DFT results

crystal  system  theory  remark  potential energy (relative to the slab at rest and the projectile far away) [eV]
uncovered TiN(100) substrate  one impact of a neutral 15 eV Ar atom, incident along the surface normal, impact point 0.1 Å from the centre of the widest gap among the topmost atoms, path 1.40 Å from one top N and 1.58 Å from another top N, substrate at 0 K, snapshot at maximum force on the projectile  RPBE on r²SCAN geometries  not checked against measurements; one trajectory, not a mean  10.14
self-standing graphene sheet  one impact of a neutral 5 eV H atom, normal incidence, impact line 1.10 Å from one top C atom and 1.11 Å from another top C atom, slab at 0 K, at peak force on the projectile  r2SCAN meta-GGA  not checked against measurements; one trajectory, not a mean  3.40
H-terminated Si(100)-(2×1) (one H per dimer atom)  one impact of a neutral 15 eV Ar atom, along the normal, straight-in line passing 1.92 Å from Si (z = −1.2 Å) and 0.14 Å from Si (z = −2.5 Å), z from the top, slab at 0 K, when the projectile feels its largest force  r²SCAN+rVV10 on r²SCAN geometries  not checked against measurements; one trajectory, not a mean  9.02
clean m-HfO₂(1̄11)  one impact of a neutral 50 eV Xe atom, normal incidence, aimed 0.1 Å from the highest Hf atom, on a line passing 1.69 Å from O at the top and 0.10 Å from Hf 0.9 Å below the top, slab at 0 K, at the moment of greatest force on the projectile  RPBE on r²SCAN geometries  not checked against measurements; one trajectory, not a mean  32.19
one-layer-thick 2D MoS₂  one impact of a neutral 50 eV Ar atom, incidence angle 55° from the surface normal, impact parameters 1.18 and 1.53 Å to two top-layer S atoms, slab at 0 K, at peak force on the projectile  RPBE on r²SCAN geometries  not checked against measurements; one trajectory, not a mean  11.49
Ge(100)-(2×1), with one Cl on each dimer atom  one impact of a neutral 50 eV Ar atom, incident along the normal, aimed at a point 0.1 Å from the middle of the widest gap between the top atoms, on a line that passes 0.09 Å from Ge 2.6 Å below the top and 1.91 Å from Ge 4.0 Å below the top, slab at 0 K, at the moment of the greatest force on the projectile  RPBE on r²SCAN geometries  not checked against measurements; one trajectory, not a mean  34.93
p(2×1)-O/Mo(110) with O at 0.5 ML in 3-fold hollow sites  one impact of a neutral 15 eV Ar atom, incident normal to the surface, aimed at a point 0.1 Å from the highest Mo atom, on a line 1.77 Å from O 1.1 Å above the top and 1.78 Å from O 1.1 Å above the top, slab at 0 K, at the time of maximum force acting on the projectile  PBEsol on r²SCAN geometries  not checked against measurements; one trajectory, not a mean  9.72
free monolayer of h-BN  one impact of a neutral 5 eV F atom, incident along the normal, on a line that passes 0.71 Å from B at the top and 0.73 Å from N at the top, slab at 0 K, at the moment of the greatest force on the projectile  PBEsol on r²SCAN geometries  not checked against measurements; one trajectory, not a mean  1.73